Calculated properties

Formula & Symmetry & Case & Functional & Remark & C$_{Q}$(¹¹⁵In) [MHz] & N↑ − N↓ in the atom's Voronoi cell [electrons] \\
\hline
InGaZnO$_{4}$ & No. 10 & complex formed by N incorporated on the O sublattice and a Zn-on-Ga antisite, Ga and Zn ordered in rows, charge +1, spin 1/2, on the O site with 2 Ga and 2 Zn at a mean 1.99 Å, about Cs symmetry, nucleus: In with 6 O at 2.11 to 2.21 Å, 2.97 Å from the atom with the most spin & r2SCAN on HSE06 geometries & this charge is never the stable one & 132 & -0.001 \\
bixbyite In$_{2}$O$_{3}$ & No. 206 & vacant In site, charge 0, spin 1/2, on the In site with 6 O at a mean 2.19 Å, about C2 symmetry, nucleus: In with 6 O at 2.07 to 2.28 Å, 4.43 Å from the atom with the most spin, mean of 2 alike & PBEsol on HSE06 geometries & - & 165 & 0.000 \\